First-principles data

a learned potential, harmonic, on a structure that the potential relaxed and DFT didn't gives pyrochlore yttrium dititanate (Fd-3m) a MLIP-predicted lowest ω_opt(Γ) (< 0 if imaginary) of -24 1/cm, a ML-potential frequency of the top Gamma-point phonon excluding the LO shift of 804 1/cm, a phonon ω_min over cell-doubling q (ML potential, < 0 if imaginary) of -21 1/cm, a wavenumber of the largest imaginary mode from a machine-learned force field (written as negative, 0 if absent) of -24 1/cm and a maximum phonon frequency (machine-learning potential) of 837 1/cm.
a learned potential, harmonic, on a structure that the potential relaxed and DFT didn't predicts that trigonal BaMg2Sb2 (P-3m1) (element: Sb) has a MLIP-predicted lowest ω_opt(Γ) (< 0 if imaginary) of 74 1/cm, a ML-potential frequency of the top Gamma-point phonon excluding the LO shift of 243 1/cm, a phonon ω_min over cell-doubling q (ML potential, < 0 if imaginary) of 44 1/cm, a wavenumber of the largest imaginary mode from a machine-learned force field (written as negative, 0 if absent) of 0 1/cm, a maximum phonon frequency (machine-learning potential) of 269 1/cm and a mean phonon frequency ⟨ω⟩ (MLIP) of 142 1/cm.